Calculated properties

We ran DFT (PBE) on YSc2In2N5 in R3m (+1.5% uniaxial strain along [1-100], other dimensions held) and found that its energy relative to the unstrained cell is 2.588 meV/atom and its uniaxial stress, positive in tension is 4.710 GPa.
When CaZn2P2 in P-3m1 (+1.5% biaxial strain in the (10-10) plane) is calculated with PBE0, the theoretical smallest direct gap is 2.647 eV.
We ran rev-vdW-DF2 on trigonal PtSn2Se6 in P-3m1, trigonal (at 1.5 GPa) and found that its volume is 23.9 Å³/atom.
When tetragonal Ti2CaBaO6 in P4/mmm, tetragonal (+0.8% axial strain in the [110] direction) is calculated with DFT (r2SCAN), the energy relative to the unstrained cell is 0.634 meV/atom and the uniaxial stress, positive in tension is 2.359 GPa.
When Sr2TiNbO6 in P4/mmm is calculated with SevenNet-l3i5 (machine-learned potential), the lowest optical phonon at the zone centre (negative if imaginary) is 74.81 cm⁻¹.
When rhombohedral Sc2YTiO6 in R32, rhombohedral is calculated with DFT (PBE), the net moment is 0.10 μB/atom.
We ran PBEsol+SOC on trigonal Pb3C2Ge in P3m1, trigonal and found that its volume is 21.9 Å³/atom.
We ran SevenNet-l3i5 (machine-learned potential) on trigonal TaHf2C3 in P-3m1, trigonal and found that its lowest optical phonon at the zone centre (negative if imaginary) is 84.82 cm⁻¹.
When monoclinic LuYSi2O7 in C2/m, monoclinic (biaxially strained by -1.5% in the (100) plane) is calculated with r²SCAN+rVV10, the hole mass (harmonic mean over directions) is 2.870 m_e.
We ran GFN1-xTB (tight binding) on tetragonal Al5P4As in I-4, tetragonal (biaxially strained by -2% in the (001) plane) and found that its volume is 21.0 Å³/atom.
We ran DFT (PBE) on rhombohedral NiIrRu2Si8 in R3m, rhombohedral (at 20 GPa) and found that its density of states within about 0.4 eV of the Fermi level is 0.328 states/eV per atom.
We ran DFT (PBE) on Ta3Nb5N8 in Imm2 and found that its theoretical band gap is 0.00 eV.
When monoclinic Ti2BiSbO6 in Cm, monoclinic is calculated with DFT (PBE), the density is 6.176 g/cm³, the mean distance to the nearest neighbour is 1.984 Å, the lattice constant a is 5.446 Å, the lattice constant b is 5.475 Å, the lattice constant c is 9.428 Å and the β of the conventional cell is 91.81 °.
When trigonal Ta3HfC2As2 in P3m1, trigonal is calculated with MACE-MPA-0 (machine-learned potential), the elastic constant C44 is 90.01 GPa.
When GeSiO4 in P63 is calculated with PBE+D3(BJ), the hole mass (harmonic mean over directions) is 2.159 m_e.
When TlMnF3 in Pm-3m (+0.75% uniaxial strain along [001]) is calculated with DFT (r2SCAN), the density is 6.923 g/cm³, the mean distance to the nearest neighbour is 2.289 Å, the shortest distance from Tl to its first shell of neighbours is 2.984 Å, the longest distance from Tl to its first shell of neighbours is 2.998 Å and the mean transverse strain is -0.225 %. In experiments on unstrained TlMnF3 (cubic perovskite, Pm-3m), the density is 6.79 g/cm³.